Computed values

defect chalcopyrite mercury thiogallate, neutral interstitial H (H_i), 35-atom supercell, referenced to the pure elements | PET-OMAD-S (machine-learned potential) | energy of formation: 0.39 eV
chalcopyrite zinc tin arsenide, Sc substituting for Zn (ScZn), on 1 of 8 sublattice sites | r2SCAN+rVV10+SOC | substitution energy: -0.41 eV
α-quartz GeO2 (space group P3121), (10-11) surface, 6.9 Å film | HSE06 hybrid DFT | avg. NN distance r_NN: 1.702 Å | distance between the top and bottom atomic planes of the slab: 5.518 Å | minimum nearest-neighbour distance: 1.625 Å
AuNa2Rb3Sb2(11-20) (space group R-3m, No. 166), t_film = 11.5 Å | GGA-PBEsol | calculated lowest direct band-gap energy E_dir: 0.596 eV
Ni9PtCo2 (space group P4/mmm, No. 123) | WC | density of states N(E) averaged over approximately E_F ± 0.4 eV: 1.362 states/eV per atom | electron spin polarization in an energy window around E_F: -66.35 % | maximum spin magnetic moment on a single atom: 1.775 μB
langasite-type Mn3Pb3P2TeO14, Si substituting for P (SiP), on 1 of 4 sublattice sites | HSE06 hybrid DFT (remark: not the ground state) | lattice constant a: 8.579 Å | lattice parameter c: 5.292 Å | mean dopant-site bond length (CN = 4): 1.637 Å | lattice volume change on a per-atom basis: -1.282 %
Au5Pd4(100) (space group I4/mmm, No. 139), t_film = 8.5 Å | HISS (remark: doubtful) | work function: 5.15 eV
ZnNiRh4, (100)-cut slab, about 13 Å thick, orientation given in the ordered crystal's axes, with iron in place of the outermost nickel | GGA-PBEsol | work function: 5.14 eV
Pt2CoW(100) (space group I4/mmm, No. 139), t_film = 5.7 Å | PBEsol+DMFT | maximum long-time d-shell magnetic moment in the paramagnetic phase: 1.670 μB | maximum equal-time d-shell moment: 1.900 μB
CaAg4Zn2 (space group I4/mmm), (101) surface, 12.5 Å film | r2SCAN meta-GGA | density of states N(E) averaged over approximately E_F ± 0.2 eV: 0.298 states/eV per atom
Hf5S2Se6Te2 (space group P3m1, No. 156) | r2SCAN+D3(BJ) | lattice constant a: 3.762 Å | lattice parameter c: 31.41 Å
HgSn2Pb3Te6 (space group Pm, No. 6), Sb substituting for Te (SbTe) (next to 5 Pb and 1 Sn), on 1 of 12 sublattice sites | GGA-PBEsol | substitution energy: 0.93 eV
Zr3Au2Zn4 (space group C2/m), (001) surface, 14.0 Å film | GGA-PBEsol | surface energy σ: 1.52 J/m2
SnPbS2(10-10) (space group P-3m1, No. 164), t_film = 11.9 Å | r2SCAN+rVV10+SOC (remark: doubtful: it includes the strain energy of another functional's geometry) | surface energy σ: 0.34 J/m2
zinc metatitanate(010) (space group Cmc2_1, No. 36), t_film = 6.8 Å | HSE06 hybrid DFT | calculated E_gap: 3.97 eV [experiment: bulk ZnTiO3 (R-3): band gap = 3.06 eV]
CoWGe(10-10) (space group P-62m, No. 189), t_film = 15.6 Å | GGA-PBEsol | magnetization M: 0.30 μB per atom